First-principles data

MgCd2Zn2S5 (space group C2/m) | PBE (remark: doubtful: the gap is so narrow that the bands may be inverted) | hole effective mass (harmonic mean over directions) 0.477 m0
Sc2GaAl3N6 (space group C2/m, No. 12) | PBE | hole effective mass (harmonic mean over directions) 0.432 m0
Ga4SeS3 (space group P3m1), +1.5% biaxial strain in the (0001) plane, other dimensions held | PBEsol+D3 | hole effective mass (harmonic mean over directions) 0.298 m0 | E_strain 3.744 meV atom⁻¹ | average in-plane stress (tensile positive) 2.023 GPa
4H-SiC, +2% biaxial strain in the (0001) plane | WC | hole effective mass (harmonic mean over directions) 0.513 m0; vs lab value: unstrained SiC (4H, P63mc): hole mass = 1 m_e (density-of-states)
InGa4AlN6 (space group P3m1) | r²SCAN | hole effective mass (harmonic mean over directions) 0.649 m0
Li6MoO6 (space group R-3, No. 148) | PBE (remark: doubtful) | hole effective mass (harmonic mean over directions) 1.096 m0
Ge2ZrSnO6 (space group R3m, No. 160), +2% biaxial strain in the (10-10) plane, other dimensions held | PBEsol (remark: doubtful) | hole effective mass (harmonic mean over directions) 2.122 m0
Ge2BiScS5 (space group P3m1, No. 156) | LDA | hole effective mass (harmonic mean over directions) 1.477 m0
GePb2O6 (space group C2, No. 5) | mBJ | hole effective mass (harmonic mean over directions) 2.646 m0
GaAlPSb (space group Pmm2) | PBE (remark: doubtful: the gap is so narrow that the bands may be inverted) | hole effective mass (harmonic mean over directions) 0.125 m0
GeSiO4 (space group C2, No. 5), +0.8% biaxial strain in the (001) plane | PBE (remark: doubtful) | hole effective mass (harmonic mean over directions) 3.303 m0
Si5GeN8 (space group Pm, No. 6) | PBE+D3 | hole effective mass (harmonic mean over directions) 1.056 m0